Crystal & Symmetry & System & Theory & Remark & Result \\
\hline
tetragonal MnPd5S & P4/mmm & Co_{Mn} center, 1 in 4 & DFT-r2SCAN & - & unit-cell parameter a 3.931 angstrom; unit cell dimension c 6.842 angstrom; ⟨dNN⟩ (dopant site, 12-fold coordination) 2.761 angstrom; change in average atomic volume -0.492 % \\
RhCu & P4/nmm & neutral Cu vacancy, 32-atom cell, Rh-rich & DFT-r2SCAN & - & ΔEf 1.42 eV \\
hexagonal pentatitanium trisilicide & - & vanadium substitutional on titanium (8-fold site), 1 in 30 & DFT-HSE06 & - & DOS within ~0.4 eV of EF 0.405 states/eV per atom \\
tetragonal Pt5Zn & P4/mmm & Ga_{Pt} center (site 2 of 3), 1 in 20 & DFT-HSE06 & - & DOS within ~0.4 eV of EF 0.669 states/eV per atom \\
Rb2RuCl5Br & I4mm & (100) surface, 7.0 Å film & WC & - & work function φ 5.60 eV \\
Mg2LaNbN4 & Pmn21 & Ba substituting for La, 1 in 4 & DFT-r2SCAN & - & ΔE_sub 3.32 eV \\
orthorhombic TaPd3 (001) & Pmmn & 4.8 Å film & DFT-PBEsol & doubtful & DOS within ~0.2 eV of EF 0.682 states/eV per atom \\
monoclinic TiTaO4 (010) & P2/c & 11.3 Å film & DFT-HSE06 & - & calculated energy band gap 1.82 eV \\
tetragonal UIrSi3 (100) & I4mm & 6.2 Å film & MS0 & - & work function φ 4.17 eV \\
triclinic Sn3Ge4 & P1 & In_{Sn} center (site 2 of 6), 1 in 12 & DFT-HSE06 & - & DOS within ~0.4 eV of EF 0.104 states/eV per atom \\
Mg3Pd12Ag & P4/mmm & neutral Pd vacancy (site 2 of 5), 32-atom cell & r2SCAN+D3(BJ)-ATM & - & DOS within ~0.4 eV of EF 0.790 states/eV per atom \\
orthorhombic MnAu5Zn2 & Pbam & Mn_{Zn}⁰ center, 32-atom cell, from the pure elements & r2SCAN+rVV10 & doubtful: it includes the strain energy of another functional's geometry & ΔEf -0.30 eV \\
cubic TaMn2Si (110) & Fm-3m & 4.1 Å film & DFT-PBEsol & - & net magnetic moment μ 0.70 μB per atom \\
Ta5Mo2 & - & (0001)-oriented slab, about 13 Å thick ({111} on the underlying cubic axes) & DFT-HSE06 & - & DOS within ~0.2 eV of EF 0.933 states/eV per atom \\
trigonal Ti6Ge2Si & P31m & Sb_{Si} center, 1 in 6 & DFT-HSE06 & - & ΔE_sub 1.41 eV \\
orthorhombic Ag3SF2 & Immm & - & MS-B86bl & - & DOS within ~0.2 eV of EF 0.295 states/eV per atom \\
monoclinic V3Se4 (110) & C2/m & 12.8 Å film & DFT-PBEsol & not the ground state & net magnetic moment μ 0.42 μB per atom \\
hexagonal Ti2CSi & P63/mmc & Ga_{Si} center, 5.56% Ga & DFT-r2SCAN & - & DOS within ~0.4 eV of EF 0.360 states/eV per atom \\
orthorhombic CuGa2AsSe2 (010) & Cmc21 & 3.4 Å film & HSEsol & - & E_vac − E_VBM 5.85 eV \\
Ca4Bi2O & I4/mmm & As substituting for Bi, 1 in 10 & r2SCAN+SOC & - & ΔE_sub -0.79 eV \\
rhombohedral HfZrSe3 & R-3 & - & PET-MAD-S 1.6 (machine-learned potential) & - & energy of mixing ΔE_mix (reference states: Hf2Se3 and Zr2Se3, both in space group R-3) 0.276 meV atom⁻¹ \\
tetragonal RhIn2 & P4/mmm & - & HSE12 & - & DOS within ~0.4 eV of EF 0.361 states/eV per atom \\
monoclinic In2Al5GaTe3SeS4 & Cm & - & HSE06+D3 & - & energy of mixing ΔE_mix (reference states: In2Al5GaTe4S4 and In2Al5GaSe4S4, both in space group Cm) 3.920 meV atom⁻¹ \\
zinc metagermanate ilmenite & - & Pd_{Zn} center, 1 in 8 & evGW@r2SCAN & - & calculated largest gap near EF 3.633 eV; calculated gap between the highest occupied and lowest unoccupied levels 3.633 eV \\
trigonal ScTlGeBr6 (11-20) & P312 & 10.5 Å film & DFT-HSE06 & - & calculated energy band gap 3.74 eV \\
orthorhombic YB2C & Pbam & - & PET-OMat-S (machine-learned potential) & - & Voigt–Reuss–Hill shear modulus 141.4 GPa; modulus of elasticity (Hill average) 334.1 GPa; Poisson's ratio νH in the Hill approximation 0.182; longitudinal wave speed cL in a polycrystal 8.752 km s⁻¹; polycrystalline shear wave velocity 5.459 km s⁻¹; Debye temperature ΘD from the average sound velocity 812.1 K \\
stannite Cu2HgSnTe4 & - & - & PBE0 & - & calculated largest gap near EF 1.047 eV; calculated gap between the highest occupied and lowest unoccupied levels 1.047 eV \\
Cs2K2Na4Te3Se & Pm & - & DFT-r2SCAN & - & enthalpy of formation -1.23 eV atom⁻¹ \\
ZrNb5N6 & R32 & neutral Nb vacancy (site 2 of 2), 48-atom cell, from the pure elements & DFT-HSE06 & doubtful: it includes the strain energy of another functional's geometry & ΔEf 2.19 eV \\
Sc2SnN & - & (11-20)-oriented slab, about 10 Å thick (on the ordered crystal's own axes), with Y for the outermost Sc & DFT-PBEsol & - & work function φ 2.83 eV \\
monoclinic Hg6ZnSe3Te4 & Cm & Se_{Hg}⁰ center (site 5 of 6), 42-atom cell & DFT-HSE06 & - & calculated gap between the highest occupied and lowest unoccupied levels 0.120 eV \\
tetragonal YScCu2 (110) & P4/mmm & 4.7 Å film & r2SCAN+SOC & doubtful & DOS within ~0.2 eV of EF 1.011 states/eV per atom \\